a bilayer of α-In2Se3-type Ga2Te3 (fourfold side down) on α-In2Se3-type Ga2Te3 (fourfold side up) in AcBbA CbBaC stacking (sites lettered from the bottom, anions in capitals) was studied in optB86b-vdW (remark: not checked against measurements; rough, as the gap is nearly or fully closed; a layer's own planes slip at some shifts, so it may keep its form only by symmetry; sensitive to the choice of valence shells), where its energy relative to AcBbA BaAcB stacking equals -9.26 meV per unit cell and its interlayer spacing between the facing atomic planes equals 3.325 Å.

Within r2SCAN+rVV10 on rev-vdW-DF2 geometries, an ordered monolayer of the alcohol C8H18O (R-OH → RO* + H*, R = octyl, H* on a surface anion) on bare rutile SnO2(110) (3.11 molecules per nm², 2 per cell) (remark: not checked against measurements; sensitive to the slab's thickness) is found to have a reaction energy per molecule (from the uncoated surface and the gas, negative if favourable) of -2.49 eV.

A Zn atom (bonded to 4 O; 2.72 Å from the defect) at interstitial H (charge +1; as a hydroxyl; nearest metals Ga at 2.5 Å, In at 2.7 Å, Zn at 2.7 Å, Zn at 2.7 Å and Zn at 2.9 Å) in amorphous 1:1:2 indium-gallium-zinc oxide was studied in r²SCAN (remark: such values missed their lab check; a learned potential made the glass), where its quadrupole coupling C_Q of ⁶⁷Zn equals 10.3 MHz and its field-gradient asymmetry η equals 0.56.

Within r2SCAN+rVV10, a wurtzite-phase Al0.67Sc0.33N(0001) layer between two iridium (111) contacts held at the same potential (8 cation planes thick, ordered alloy with zigzag chains of the rarer cation, fcc Ir strained to fit the film, abrupt single-domain model, polarized from bottom to top, with one N vacancy in the outermost layer at the bottom interface, one per 55 Å², neutral cell, planes counted from the interface that the polarization points away from) (remark: not checked against measurements) is found to have an out-of-plane polar cation-anion offset in cation plane 7 of 0.53 Å and an out-of-plane polar cation-anion offset in cation plane 8 of 0.55 Å.

A surface Al atom (bonded to F and 3 N; 1.7 Å below the adsorbate-free surface's top heavy atom) beside intact adsorbed HNMe2 on AlN(0001) with 3/4 ML of F (1 ML = one per top-layer Al atom) (coverage = 1.00/nm2) was studied in HSE06 ΔSCF on r2SCAN+rVV10 geometries (remark: its lab check passed, but had no case like this; the slab has an unscreened polarization field; the slab's own field lowers the top's lines by roughly 0.55 eV against the substrate's; a bond of the surface opens), where its core-level Al 2p3/2 binding-energy shift (relative to the substrate's own line) equals -0.27 eV.

Within r2SCAN+rVV10, the reaction Na-O + NH3 → Na-NH2 + H-O of one molecule with one Na-O bond in amorphous Na2Si2O5 (at one 2.28 Å bond picked as typical, with the attacked Na bonded to 5 O, and the leaving O to 1 Si and 3 Na at angles of 86°, 99° and 134° to the bond, at the transition state) (remark: a learned potential made the glass; other bonds change too) is found to have a Bader charge of the attacked Na of 0.90 e, a Bader charge of the leaving O of -1.52 e, a Bader charge of the molecule's N of -1.47 e and a Bader charge of the transferred H of 0.66 e.

Within HSE06, an O vacancy near the amorphous Al2O3/β-Ga2O3(-201) interface (1.1 Å into β-Ga2O3 from interface 1, site bonded to 3 Ga) (remark: one site in one model) is found to have a net spin moment (charge state +1) of 1 μB, a shortest distance across the vacancy, Ga-Ga (charge state +1) of 2.95 Å and a largest Hirshfeld spin of one atom, on Ga (charge state +1) of 0.27 μB.

Within PBE0-D3(BJ)//ωB97X-D3(BJ), the gas-phase protonolysis CpIn + CH3CH2OH → In(CH3CH2O) + CpH is found to have a reaction enthalpy at 298 K of 72.8 kJ/mol.